Calculated properties

According to r²SCAN+rVV10, RbScSnCl6 (space group P312) has a magnitude of the Cl quadrupole coupling constant of 10.9 MHz and a highest Cl NQR frequency of 5.68 MHz.
According to DFT (r2SCAN), ScPd6Ge (space group Amm2, orthorhombic) has a ρλ along the worst axis of 17.5 ×10⁻¹⁶ Ω m².
According to DFT (r2SCAN), La2CuAl2 (space group C2/m) has an ε2^inter(3 eV) of 11 and an ε2^inter(5 eV) of 6.7.
At the DFT (r2SCAN) level, La3Mg3Pd2Au (space group P-62m, hexagonal) shows a ρλ along the worst axis of 26.2 ×10⁻¹⁶ Ω m².
According to r²SCAN with spin–orbit coupling, CaCeAc2P4 (space group P2/m) has a valence-band spin splitting Δv of 0.00 meV, a spin-splitting coefficient αVB of 0.00 eV Å, a conduction-band spin splitting of 0.00 meV and a conduction band spin splitting parameter αc of 0.00 eV Å.
According to DFT (r2SCAN), Ta3C2As (space group P6_3/mmc, hexagonal) has a Ta 5d orbital occupancy per atom of 3.9, a C 2p orbital occupancy per atom of 3.4, an EF-referenced center of mass of the occupied C 2p partial DOS of -5.15 eV, an As 4s orbital occupancy per atom of 1.5, an EF-referenced center of mass of the occupied As 4s partial DOS of -12.35 eV and an As 4p orbital occupancy per atom of 3.6.
According to DFT (r2SCAN), InAlRuO6 (space group P-31c, trigonal) has a shear modulus μ of 84.0 GPa, an E of 219 GPa, a Poisson's ratio ν of 0.30, a crystallographic density Dx of 5.79 g/cc, a bulk modulus of elasticity of 177 GPa and an elastic anisotropy index Aᵁ of 0.22.
At the DFT (r2SCAN) level, VNi2PdPt (space group P2_1/m, monoclinic) shows a Pt 5d orbital occupancy per atom of 8.9 and an EF-referenced center of mass of the occupied Pt 5d partial DOS of -4.21 eV.
According to GW (G0W0@r²SCAN), Ba4Ti3O10 (space group I4/mmm, tetragonal) has a calculated VBM–CBM gap of 3.4 eV.
At the DFT (r2SCAN) level, Ca2Cu4GeAs3 (space group P-4m2, tetragonal) shows a V/N of 17 Å^3/atom.
According to DFT (r2SCAN), Ca4TlPb3 (space group P4/mmm, tetragonal) has a L* of 85, a redness (a*) of 2, a colour coordinate b* of 28 and a chroma C* of 28.
According to DFT (r2SCAN), Chevrel-phase KMo6S8 has an average Bader charge of K of 0.83 e, an average Bader charge of Mo of 1.06 e and an average Bader charge of S of -0.90 e.